{"compound": "Sc2InGa2N5", "space_group": "C2/m", "system": "(100) surface, 10.4 Å film", "method": "DFT-LDA", "ionization energy [eV]": 5.14}
{"compound": "rhombohedral hafnium zirconium tin selenide HfZrSnSe6", "space_group": "R3", "system": "sheet, 1L nanosheet", "method": "rVV10", "ionization energy [eV]": 5.92}